{"compound": "hexagonal GaN", "system": "H at an interstitial site, charge 0, spin 1/2, about C3v symmetry, nucleus: Ga with 4 N at 1.94 to 1.96 Å, 3.8 Å from the atom with the most spin, mean of 3 alike", "method": "HSE06", "remark": "this charge is never the stable one; rough, as it's sensitive to the k-mesh; the isotropic part lacks core polarization", "isotropic ⁶⁹Ga hyperfine coupling a [MHz]": 9.00, "axial ⁶⁹Ga hyperfine coupling b (A∥ = a + 2b) [MHz]": 1.03}
{"compound": "amorphous phase of In-Ga-Zn-O with 1:1:4 cation stoichiometry", "system": "Ga atom (bonded to 4 O at 1.79 to 1.87 Å), no defects, quench #1", "method": "r2SCAN with semicore states", "remark": "such values missed their lab check; a learned potential made the glass", "quadrupole coupling C_Q of ⁷¹Ga [MHz]": -14.7}
{"compound": "H2O2/hydroxylated α-Al2O3(0001), bridging OH density 15.3 nm⁻²", "system": "molecular adsorbate, areal density 0.73 nm⁻²", "method": "r2SCAN+rVV10", "remark": "not checked against measurements", "adsorption energy (negative if bound) [eV]": -0.81}
{"compound": "low-density amorphous InGaZnO4 (5.53 g/cm³)", "system": "Zn atom (bonded to 5 O at 1.96 to 2.50 Å), no defects, quench #8", "method": "r²SCAN", "remark": "such values missed their lab check; a learned potential made the glass", "quadrupole coupling C_Q of ⁶⁷Zn [MHz]": -14.8, "field-gradient asymmetry η": 0.66}
{"compound": "the gas-phase reaction Hf(MeCp)2(CH3)2 + cyclo[NHSiH2NHSiH2] → Hf(cyclo[NSiH2NHSiH2])(MeCp)(CH3)2 + MeCpH", "system": "second reactant: a molecular model of a silazane ring of two Si; surface modeled: silicon nitride; MeCpH: 1-methylcyclopentadiene", "method": "transition-state theory with Eckart tunneling on r2SCAN-D4//ωB97X-D3(BJ)", "remark": "not checked against measurements; a structure keeps a stray imaginary mode", "log10 of the rate constant in cm³ molecule⁻¹ s⁻¹ (100 °C, high-pressure limit)": -30.3, "log10 of the rate constant in cm³ molecule⁻¹ s⁻¹ (200 °C, high-pressure limit)": -27.3, "log10 of the rate constant in cm³ molecule⁻¹ s⁻¹ (300 °C, high-pressure limit)": -25.2, "log10 of the rate constant in cm³ molecule⁻¹ s⁻¹ (400 °C, high-pressure limit)": -23.8}
{"compound": "gaseous bis(acetylacetonato)tin (Sn(acac)2)", "system": "Sn atom (bonded to 4 O), in the isolated-molecule limit", "method": "r2SCAN ΔSCF on r2SCAN+rVV10 geometries", "core-level Sn 3d5/2 binding-energy shift (relative to Sn bonded to 4 C in gaseous SnMe4) [eV]": 0.65, "initial-state part of the Sn 3d5/2 shift (relative to Sn bonded to 4 C in gaseous SnMe4) [eV]": 0.42, "final-state (screening) part of the Sn 3d5/2 shift (relative to Sn bonded to 4 C in gaseous SnMe4) [eV]": 0.23}
{"compound": "adsorbate-free Mo(110) surface", "system": "ordered monolayer of the amine C10H6F17N (R-NH2 → RNH2*, R = 1H,1H,2H,2H-perfluorodecyl), 2.38 molecules per square nanometre, with 1 in the computational cell", "method": "optB88-vdW on rev-vdW-DF2 geometries", "remark": "not checked against measurements; noisy by about 0.05 eV", "work function of the uncoated surface [eV]": 4.85}
{"compound": "the gas-phase dissociative ionization e⁻ + Ru(acac)(cod) → Ru(cod) + acac⁺ (rearranged) + 2 e⁻", "system": "acac: acetylacetonato, cod: 1,5-cyclooctadiene", "method": "r2SCAN-D4//ωB97X-D3(BJ)", "remark": "not checked against measurements", "thermochemical threshold energy at 0 K [eV]": 12.74}